DFT results

| crystal | space group | case | method | near-Fermi-level density of states (DOS, window half-width ≈ 0.2 eV) [states/eV per atom] |
|---|---|---|---|---|
| YPt2Si2 | P4/nmm | (100) surface, 4.2 Å film | PBEsol | 0.573 |